{"compound": "Cu₃ZnS₄", "space_group": "P-43m, no. 215", "method": "DFT-LDA", "average DOS within approximately ±0.2 eV of the Fermi level [states/eV per atom]": 0.607}
{"compound": "AlCuTi₂", "space_group": "Pmmm, no. 47", "system": "at 12 GPa", "method": "GGA-PBEsol", "average DOS within approximately ±0.2 eV of the Fermi level [states/eV per atom]": 0.810}
{"compound": "TiV₄C₅", "space_group": "R-3m, no. 166", "system": "at 1.5 GPa", "method": "AM05", "average DOS within approximately ±0.2 eV of the Fermi level [states/eV per atom]": 0.415}
{"compound": "Zn₂CoIr", "space_group": "P4/mmm, no. 123", "method": "TASK", "average DOS within approximately ±0.2 eV of the Fermi level [states/eV per atom]": 0.517, "average Fermi velocity [10⁵ m/s]": 5.025, "spin polarization near the Fermi level [%]": -29.28, "maximum site-projected spin moment [μB]": 1.737}
{"compound": "Bi₆AgCo", "space_group": "R-3, no. 148", "method": "r2SCAN meta-GGA", "average DOS within approximately ±0.2 eV of the Fermi level [states/eV per atom]": 0.668, "elastic stiffness coefficient c11 [GPa]": 54.69, "elastic stiffness coefficient c12 [GPa]": 78.00, "elastic stiffness coefficient c13 [GPa]": 42.84, "elastic stiffness coefficient c33 [GPa]": 65.33, "elastic stiffness coefficient c44 [GPa]": 19.18}
{"compound": "MnGeS₄", "space_group": "C2/m, no. 12", "method": "MS0", "average DOS within approximately ±0.2 eV of the Fermi level [states/eV per atom]": 0.097, "spin polarization near the Fermi level [%]": -4.34, "maximum site-projected spin moment [μB]": 2.930}
{"compound": "V5Mn4Cu", "space_group": "P4/mmm", "method": "GGA-PBEsol", "average DOS within approximately ±0.2 eV of the Fermi level [states/eV per atom]": 0.576}
{"compound": "GaHf₄GeB₂", "space_group": "P-6m2, no. 187", "system": "on the lattice of Hf4GaGeC2", "method": "GGA-PBEsol", "average DOS within approximately ±0.2 eV of the Fermi level [states/eV per atom]": 0.560, "Voigt–Reuss–Hill shear modulus [GPa]": 85.11, "modulus of elasticity (Hill average) [GPa]": 218.0, "elastic stiffness coefficient c11 [GPa]": 264.6, "elastic stiffness coefficient c12 [GPa]": 120.9, "elastic stiffness coefficient c13 [GPa]": 114.9}